{"formula": "isolated Sn⁰–Sn⁰ atom pair", "case": "lowest electronic state found, classical scattering by the repulsive part of the potential, by centre-of-mass energy", "xc": "scalar-relativistic r2SCAN", "remark": "not checked against measurements", "transport cross section at 100 eV [Å²]": 5.43, "transport cross section at 300 eV [Å²]": 3.59, "transport cross section at 1000 eV [Å²]": 2.05, "transport cross section at 3000 eV [Å²]": 1.11}
{"formula": "an isolated pair of neutral S and Cs atoms", "case": "lowest electronic state found, classical scattering by the repulsive part of the potential, by centre-of-mass energy", "xc": "scalar-relativistic ωB97M-V", "remark": "not checked against measurements", "transport cross section at 100 eV [Å²]": 4.81, "transport cross section at 300 eV [Å²]": 2.83, "transport cross section at 1000 eV [Å²]": 1.38, "transport cross section at 3000 eV [Å²]": 0.657}
{"formula": "isolated system of one neutral indium atom and one neutral iodine atom", "case": "lowest electronic state found, classical scattering by the repulsive part of the potential, by centre-of-mass energy", "xc": "scalar-relativistic Hartree-Fock", "remark": "not checked against measurements", "transport cross section at 100 eV [Å²]": 5.75, "transport cross section at 300 eV [Å²]": 3.71, "transport cross section at 1000 eV [Å²]": 2.11, "transport cross section at 3000 eV [Å²]": 1.13}
{"formula": "an isolated pair of neutral P and K atoms", "case": "lowest electronic state found, classical scattering by the repulsive part of the potential, by centre-of-mass energy", "xc": "scalar-relativistic CCSD(T)", "remark": "not checked against measurements", "transport cross section at 100 eV [Å²]": 3.39, "transport cross section at 300 eV [Å²]": 1.91, "transport cross section at 1000 eV [Å²]": 0.815, "transport cross section at 3000 eV [Å²]": 0.351}
{"formula": "isolated system of one neutral oxygen atom and one neutral indium atom", "case": "lowest electronic state found, classical scattering by the repulsive part of the potential, by centre-of-mass energy", "xc": "scalar-relativistic CCSD(T)", "remark": "not checked against measurements", "transport cross section at 100 eV [Å²]": 2.99, "transport cross section at 300 eV [Å²]": 1.75, "transport cross section at 1000 eV [Å²]": 0.874, "transport cross section at 3000 eV [Å²]": 0.399}
{"formula": "isolated system of one neutral molybdenum atom and one neutral xenon atom", "case": "lowest electronic state found, classical scattering by the repulsive part of the potential, by centre-of-mass energy", "xc": "scalar-relativistic LDA", "remark": "not checked against measurements", "transport cross section at 100 eV [Å²]": 5.68, "transport cross section at 300 eV [Å²]": 3.57, "transport cross section at 1000 eV [Å²]": 1.94, "transport cross section at 3000 eV [Å²]": 1.05}
{"formula": "isolated system of one neutral tellurium atom and one neutral iridium atom", "case": "lowest electronic state found, classical scattering by the repulsive part of the potential, by centre-of-mass energy", "xc": "scalar-relativistic PBE0", "remark": "not checked against measurements", "transport cross section at 100 eV [Å²]": 5.67, "transport cross section at 300 eV [Å²]": 3.78, "transport cross section at 1000 eV [Å²]": 2.19, "transport cross section at 3000 eV [Å²]": 1.23}
{"formula": "an isolated pair of neutral Sc and Ru atoms", "case": "lowest electronic state found, classical scattering by the repulsive part of the potential, by centre-of-mass energy", "xc": "scalar-relativistic LDA", "remark": "not checked against measurements", "transport cross section at 100 eV [Å²]": 3.56, "transport cross section at 300 eV [Å²]": 2.34, "transport cross section at 1000 eV [Å²]": 1.32, "transport cross section at 3000 eV [Å²]": 0.668}
{"formula": "an isolated pair of neutral Y and I atoms", "case": "lowest electronic state found, classical scattering by the repulsive part of the potential, by centre-of-mass energy", "xc": "scalar-relativistic LDA", "remark": "not checked against measurements", "transport cross section at 100 eV [Å²]": 5.79, "transport cross section at 300 eV [Å²]": 3.52, "transport cross section at 1000 eV [Å²]": 1.89, "transport cross section at 3000 eV [Å²]": 1.01}
{"formula": "isolated system of one neutral indium atom and one neutral tungsten atom", "case": "lowest electronic state found, classical scattering by the repulsive part of the potential, by centre-of-mass energy", "xc": "scalar-relativistic MP2", "remark": "not checked against measurements; less sure, as one determinant describes the pair poorly", "transport cross section at 100 eV [Å²]": 5.49, "transport cross section at 300 eV [Å²]": 3.52}
{"formula": "isolated system of one neutral neon atom and one neutral xenon atom", "case": "lowest electronic state found, classical scattering by the repulsive part of the potential, by centre-of-mass energy", "xc": "scalar-relativistic MP2", "remark": "the same calculation in r2SCAN missed its lab check on noble gases' repulsion below 80 eV", "transport cross section at 100 eV [Å²]": 3.62, "transport cross section at 300 eV [Å²]": 2.16, "transport cross section at 1000 eV [Å²]": 1.07}
{"formula": "an isolated pair of neutral B and Zn atoms", "case": "lowest electronic state found, classical scattering by the repulsive part of the potential, by centre-of-mass energy", "xc": "scalar-relativistic ωB97M-V", "remark": "not checked against measurements", "transport cross section at 100 eV [Å²]": 1.92, "transport cross section at 300 eV [Å²]": 1.05, "transport cross section at 1000 eV [Å²]": 0.472, "transport cross section at 3000 eV [Å²]": 0.189}
{"formula": "isolated system of one neutral arsenic atom and one neutral rubidium atom", "case": "lowest electronic state found, classical scattering by the repulsive part of the potential, by centre-of-mass energy", "xc": "scalar-relativistic LDA", "remark": "not checked against measurements", "transport cross section at 100 eV [Å²]": 4.46, "transport cross section at 300 eV [Å²]": 2.69, "transport cross section at 1000 eV [Å²]": 1.44, "transport cross section at 3000 eV [Å²]": 0.758}
{"formula": "isolated system of one neutral zirconium atom and one neutral cadmium atom", "case": "lowest electronic state found, classical scattering by the repulsive part of the potential, by centre-of-mass energy", "xc": "scalar-relativistic ωB97M-V", "remark": "not checked against measurements", "transport cross section at 100 eV [Å²]": 5.05, "transport cross section at 300 eV [Å²]": 3.18, "transport cross section at 1000 eV [Å²]": 1.81, "transport cross section at 3000 eV [Å²]": 0.969}
{"formula": "isolated Co⁰–Co⁰ atom pair", "case": "lowest electronic state found, classical scattering by the repulsive part of the potential, by centre-of-mass energy", "xc": "scalar-relativistic MP2", "remark": "not checked against measurements; far from CCSD(T), as second order isn't enough", "transport cross section at 100 eV [Å²]": 3.00, "transport cross section at 300 eV [Å²]": 1.91, "transport cross section at 1000 eV [Å²]": 1.05, "transport cross section at 3000 eV [Å²]": 0.559}
{"formula": "isolated system of one neutral niobium atom and one neutral tin atom", "case": "lowest electronic state found, classical scattering by the repulsive part of the potential, by centre-of-mass energy", "xc": "scalar-relativistic LDA", "remark": "not checked against measurements", "transport cross section at 100 eV [Å²]": 5.26, "transport cross section at 300 eV [Å²]": 3.31, "transport cross section at 1000 eV [Å²]": 1.85, "transport cross section at 3000 eV [Å²]": 1.00}
{"formula": "isolated system of one neutral rhodium atom and one neutral iodine atom", "case": "lowest electronic state found, classical scattering by the repulsive part of the potential, by centre-of-mass energy", "xc": "scalar-relativistic CCSD(T)", "remark": "not checked against measurements", "transport cross section at 100 eV [Å²]": 5.37}
{"formula": "an isolated pair of neutral Sb and Os atoms", "case": "lowest electronic state found, classical scattering by the repulsive part of the potential, by centre-of-mass energy", "xc": "scalar-relativistic r2SCAN", "remark": "not checked against measurements", "transport cross section at 100 eV [Å²]": 5.65, "transport cross section at 300 eV [Å²]": 3.71, "transport cross section at 1000 eV [Å²]": 2.14, "transport cross section at 3000 eV [Å²]": 1.21}
{"formula": "isolated system of one neutral tantalum atom and one neutral gold atom", "case": "lowest electronic state found, classical scattering by the repulsive part of the potential, by centre-of-mass energy", "xc": "scalar-relativistic ωB97M-V", "remark": "not checked against measurements", "transport cross section at 100 eV [Å²]": 5.43, "transport cross section at 300 eV [Å²]": 3.65, "transport cross section at 1000 eV [Å²]": 2.20, "transport cross section at 3000 eV [Å²]": 1.30}
{"formula": "isolated system of one neutral silver atom and one neutral cesium atom", "case": "lowest electronic state found, classical scattering by the repulsive part of the potential, by centre-of-mass energy", "xc": "scalar-relativistic PBE0", "remark": "not checked against measurements", "transport cross section at 100 eV [Å²]": 5.47, "transport cross section at 300 eV [Å²]": 3.58, "transport cross section at 1000 eV [Å²]": 2.06, "transport cross section at 3000 eV [Å²]": 1.11}
{"formula": "isolated system of one neutral palladium atom and one neutral bismuth atom", "case": "lowest electronic state found, classical scattering by the repulsive part of the potential, by centre-of-mass energy", "xc": "scalar-relativistic r2SCAN", "remark": "not checked against measurements", "transport cross section at 100 eV [Å²]": 5.76, "transport cross section at 300 eV [Å²]": 3.83, "transport cross section at 1000 eV [Å²]": 2.20, "transport cross section at 3000 eV [Å²]": 1.24}
{"formula": "isolated system of one neutral niobium atom and one neutral rhenium atom", "case": "lowest electronic state found, classical scattering by the repulsive part of the potential, by centre-of-mass energy", "xc": "scalar-relativistic ωB97M-V", "remark": "not checked against measurements", "transport cross section at 100 eV [Å²]": 4.66, "transport cross section at 300 eV [Å²]": 3.20, "transport cross section at 1000 eV [Å²]": 1.91, "transport cross section at 3000 eV [Å²]": 1.07}
{"formula": "an isolated pair of neutral Al and Ca atoms", "case": "lowest electronic state found, classical scattering by the repulsive part of the potential, by centre-of-mass energy", "xc": "scalar-relativistic MP2", "remark": "not checked against measurements; less sure, as one determinant describes the pair poorly", "transport cross section at 3000 eV [Å²]": 0.325}
{"formula": "isolated system of one neutral helium atom and one neutral boron atom", "case": "lowest electronic state found, classical scattering by the repulsive part of the potential, by centre-of-mass energy", "xc": "scalar-relativistic r2SCAN", "remark": "not checked against measurements", "transport cross section at 100 eV [Å²]": 0.567, "transport cross section at 300 eV [Å²]": 0.221, "transport cross section at 1000 eV [Å²]": 0.0548}